Simulation summary

Compound & Symmetry & Case & Functional & Remark & Result \\
\hline
a-In–Ga–Zn–O with cation ratio In:Ga:Zn = 4:1:1 & - & O atom (neighbours Zn at 2.02 Å (which has 4 O), In at 2.08 Å (5 O), In at 2.09 Å (6 O); 2.38 Å from the defect) at interstitial H (charge -1; as H on metal; nearest metals In at 1.8 Å, Zn at 2.0 Å, In at 2.6 Å, Ga at 3.0 Å and Ga at 3.2 Å) & HSE06 ΔSCF on r2SCAN geometries & not checked against measurements; a learned potential made the glass; usually not the lowest form at this charge; without the cell's charged background, about 0.2 eV higher per unit of positive charge & O 1s core-level binding energy shift relative to the O average in the defect-free film -0.78 eV \\
non-crystalline Al$_2$O$_3$ layer over a non-crystalline InGaZn$_4$O$_7$ underlayer & - & O atom (bonded to 3 Al at 1.85 to 1.94 Å; 5.0 Å from the defect's centre; 0.6 Å into the amorphous Al2O3 from the interface) at an O vacancy (charge +2; 1.0 Å into the amorphous InGaZn4O7 from the interface) in a stack & PBEsol ΔSCF on HSE06 geometries & atoms' shifts narrowly missed their lab check; one small model of the interface; includes a wider rearrangement of the stack & O 1s BE shift vs. the same atom without the defect 0.98 eV; O 1s chemical shift due to initial-state effects, relative to the same atom in the defect-free system 1.11 eV; core-hole screening contribution to the O 1s shift with respect to the same atom in the absence of the defect -0.13 eV \\
amorphous HfO$_2$ with 6.7 F atoms/nm² & - & O atom (bonded to H and C; donating an H bond to F) of intact adsorbed acetic acid, areal coverage of 0.84 per square nanometer & HSE06 ΔSCF on r2SCAN+rVV10 geometries & not checked against measurements; one small patch, and a learned potential made the glass; the surface is metastable, as it has a lower form; at best metastable, as a reacted form is lower; a bond of the surface opens & O 1s core-level shift (CLS) from the O with H and C as bonded neighbors in an isolated AcOH molecule 0.03 eV \\
a-In–Ga–Zn–O with cation ratio In:Ga:Zn = 1:2:1 & - & O atom (neighbours Ga at 1.83 Å (which has 4 O), Zn at 1.97 Å (5 O), In at 2.05 Å (5 O); 3.6 Å from the defect) at an O vacancy (charge 0; the missing O was bonded to 2 Ga and 2 Zn; nearest metals Ga at 1.3 Å, Zn at 1.8 Å, Zn at 2.0 Å, Ga at 2.4 Å and Ga at 3.2 Å) & HSE06 ΔSCF on r2SCAN geometries & not checked against measurements; a learned potential made the glass; includes a lasting rearrangement of the glass & O 1s core-level binding energy shift relative to the O average in the defect-free film 0.21 eV \\
a-In–Ga–Zn–O with cation ratio In:Ga:Zn = 2:3:1 & - & O atom (neighbours Ga at 1.90 Å (which has 4 O), Zn at 2.03 Å (4 O), In at 2.08 Å (4 O), In at 2.41 Å (5 O); 2.58 Å from the defect) at an O vacancy (charge +2; the missing O was bonded to 4 In; nearest metals In at 2.0 Å, In at 2.3 Å, In at 2.3 Å, In at 2.4 Å and Ga at 3.8 Å) & HSE06 ΔSCF on r2SCAN geometries & not checked against measurements; a learned potential made the glass; includes a lasting rearrangement of the glass; without the cell's charged background, about 0.2 eV higher per unit of positive charge & O 1s core-level binding energy shift relative to the O average in the defect-free film 0.84 eV \\
HfO$_2$ (amorphous) on WSe$_2$ (monolayer) & - & O atom (bonded to 3 Hf at 1.96 to 2.24 Å; 1.9 Å from the defect's centre; 3.8 Å into the amorphous HfO2 from the interface) at an O vacancy (charge +2; 4.2 Å into the amorphous HfO2 from the interface) in a stack & r2SCAN ΔSCF on HSE06+D3(BJ) geometries & atoms' shifts narrowly missed their lab check; one small model of the interface; atoms move off their sites & core-level shift (CLS) of O 1s from its mean binding energy inside the pristine (defect-free) amorphous HfO$_2$ 0.42 eV \\
Si$_{0.75}$Ge$_{0.25}$(001) channel strained to Si with HfO$_2$/SiO$_2$ as gate dielectric & - & O atom (bonded to 2 Si at 1.68 Å with an angle of 158°; 1.2 Å from the defect's centre; 0.5 Å into the Si0.75Ge0.25 from the Si0.75Ge0.25/SiO2 interface at the channel's upper face) at a Si vacancy (charge 0; 1.7 Å into the Si0.75Ge0.25 from the Si0.75Ge0.25/SiO2 interface at the channel's upper face) in a stack & HSE06 ΔSCF & atoms' shifts narrowly missed their lab check; one small model of the interface; the alloy is an ordered stand-in; atoms move off their sites; includes this model's interface dipole & O 1s binding energy shift with respect to the average peak position within the amorphous SiO$_2$ on top of the channel without the defect -0.98 eV \\
amorphous In-Ga-Zn oxide (In:Ga:Zn = 1:4:1) & - & O atom (neighbours Ga at 1.86 Å (which has 4 O), Ga at 1.86 Å (4 O), Ga at 2.08 Å (5 O), Zn at 2.38 Å (4 O); 3.11 Å from the defect) at an O vacancy holding one H (charge -1; as H on metal; the missing O was bonded to 1 In, 1 Ga and 1 Zn; nearest metals Zn at 2.2 Å, Ga at 2.2 Å, In at 2.5 Å, Ga at 2.8 Å and Zn at 3.1 Å) & LAK ΔSCF on r2SCAN geometries & not checked against measurements; a learned potential made the glass; it may ionize in a larger cell; metals trap two of the electrons, and in HSE06 such forms are almost never as stable as charge +1; without the cell's charged background, about 0.2 eV higher per unit of positive charge & O 1s core-level binding energy shift relative to the O average in the defect-free film 0.47 eV \\
a-InGaO (In:Ga = 1:5) & - & O atom (neighbours Ga at 1.86 Å (which has 4 O), Ga at 1.87 Å (4 O), In at 2.17 Å (6 O)), quenched sample no. 8, free of defects & HSE06 ΔSCF on r2SCAN geometries & not checked against measurements; a learned potential made the glass & O 1s core-level binding energy shift relative to the O average in the defect-free film -0.36 eV \\
non-crystalline HfO$_2$ layer over a non-crystalline SiO$_2$ underlayer & - & O atom (bonded to 3 Hf at 1.92 to 2.13 Å; 3.9 Å from the defect's centre; 3.2 Å into the amorphous HfO2 from the other interface) at an O vacancy (charge +2; 5.5 Å into the amorphous HfO2 from the interface) in a stack & HSE06 ΔSCF & atoms' shifts narrowly missed their lab check; one small model of the interface & core-level shift (CLS) of O 1s from its mean binding energy inside the pristine (defect-free) amorphous HfO$_2$ 0.35 eV \\
cubic Y$_2$O$_3$ & Ia-3, #206 & Ge$_{\mathrm{Y}}$–Al$_{\mathrm{Y}}$ center, charge +1, on the Y site with 6 O at 2.28 Å and the Y site with 6 O at 2.25 to 2.33 Å, atom: O with 1 Ge at 1.78 Å and 2 Y at 2.37 to 2.38 Å, 1.8 Å from the defect & PBEsol ΔSCF on r2SCAN geometries & such values missed their lab check & change in oxygen 1s binding energy from its perfect-crystal value 0.76 eV \\
OH-terminated α-cristobalite SiO$_2$(101) bearing 4.9 single Si–OH groups per square nanometer & - & O atom (in C8H24N4O3Ta; bonded to C, O and Ta) of the adsorbed product of the step O-Ta(NMe2)4* + O3 → O-Ta(NMe2)3(NMeCH2-OOOH)* (earlier: Ta(NMe2)5 binds at O-H and loses NMe2 as HNMe2), areal coverage of 0.61 per square nanometer & HSE06 ΔSCF on r2SCAN+rVV10 geometries & not checked against measurements; the product may have lower forms; less sure, as electrons probably drifted into a level that the hole pulls down & chemical shift ΔE$_b$ of the oxygen 1s binding energy relative to oxygen bonded to oxygen in O$_3$ vapour -2.72 eV \\